First-principles data

TiSi (titanium monosilicide) in Cmmm, (100)-oriented surface, slab thickness = 3.6 Å by RPBE (remark: doubtful: it includes the strain energy of another functional's geometry) → surface energy 1.4 J/m2
InGaAsSb in P3m1, (11-20)-oriented surface, slab thickness = 6.4 Å by B3LYP → ionization energy 5.5 eV
GeSi3 in R3, substitutional Bi on the Ge site (Bi_{Ge}) (site 2 of 3), site fraction 1/6 by PET-OMAD-S (machine-learned potential) → substitution energy 1.3 eV
SnGe2SeTe2 in Cm, neutral Te antisite on the Ge site (Te_{Ge}) (site 2 of 2), simulation box of 24 atoms by HSE06 → calculated gap between filled and empty levels 0.135 eV
Rb3Cr2Cl9 in P63/mmc by r2SCAN → energy of formation -1.9 eV/atom
HfSe, (11-20)-cut slab, ~9 Å thick by r2SCAN+SOC → work function 3.5 eV
ZrN in P63/mmc, (10-10) surface, 11.0 Å film by PBE → work function 3.9 eV; vs experimental value: ZrN (Fm-3m): work function 3.9 eV
cubic potassium hexachlorohafnate by r2SCAN → energy of formation -2.3 eV/atom; vs experimental value: formation enthalpy -1957 kJ/mol (298 K)